{"compound": "Cu1 K1 Mo1 N2", "space_group": "No. 115", "method": "SCAN", "electronic density of states near the Fermi level (within about 0.2 eV) [states/eV per atom]": 0.531}
{"compound": "Co1 Mn1", "space_group": "No. 123", "method": "WC", "density of states at the Fermi energy [states/eV per atom]": 1.069, "Fermi-surface average of vF [10⁵ m/s]": 3.594, "spin polarization near the Fermi level [%]": 31.98, "largest atomic spin magnetic moment [Bohr magnetons]": 0.821}
{"compound": "ordered Hg0.25Zn0.75S", "space_group": "No. 156", "method": "GGA-PBE", "calculated bandgap energy [eV]": 0.8}
{"compound": "Al2 Ga2 N5 Sc1", "space_group": "No. 160", "system": "under an applied pressure of 5 GPa", "method": "GGA-PBEsol", "dilatation ΔV/V [%]": -2.593}
{"compound": "Cd1 Ge2 O7 Sn1", "space_group": "No. 5", "system": "(001) in-plane biaxial strain of -2.4%, no out-of-plane cell relaxation", "method": "r2SCAN+rVV10", "mh* (harmonic average over directions) [m₀]": 2.227, "energy difference ΔE with respect to the unstrained lattice [meV/atom]": 15.45, "half-trace of the in-plane stress tensor (compression negative) [GPa]": -7.660}
{"compound": "ordered SnSe0.5Te1.5", "space_group": "No. 156", "system": "lattice fixed to that of Mo2SeTe3", "method": "PBE+D3(BJ)", "mean distance to the closest neighbouring atom [angstrom]": 2.924, "average Sn-site bond length (6 nearest neighbors) [angstrom]": 2.954}
{"compound": "Ruddlesden-Popper Sr2MoO4", "system": "+2.4% uniaxial deformation along [110]", "method": "GGA-PBEsol", "average transverse strain [%]": -0.774}
{"compound": "HfW2MoN4", "space_group": "P-3m1", "system": "-1.5% biaxial strain in the (10-10) plane", "method": "GGA-PBE", "volume [Å³/atom]": 10}